RuRh2Pd (R-3m), (11-20) surface, 4.0 Å film
functional: PET-OMat-S (machine-learned potential)
surface energy: 2.2 J/m²